DFT results

With transition-state theory on optB88-vdW//r²SCAN+rVV10, we obtain for the reaction O-H* + TiI4 → O-TiI3* + HI on methylated a-SiO2 (SiOCH model) with 2.8 Si-CH3 and 1.4 OH per nm² (1.45 nm² surface unit cell, gas-phase pressure of 10 Pa) (remark: r2SCAN+rVV10 missed its lab check on sticking probabilities; one patch of a glass that a learned potential made; the slab may have a lower form) a log10 of the net turnover frequency in s⁻¹ at 150 °C, neglecting competing reactions of 2.9, a log10 of the net turnover frequency in s⁻¹ at 250 °C, neglecting competing reactions of 2.1, a log10 of the net turnover frequency in s⁻¹ at 350 °C, neglecting competing reactions of 1.6 and a log10 of the net turnover frequency in s⁻¹ at 450 °C, neglecting competing reactions of 1.2.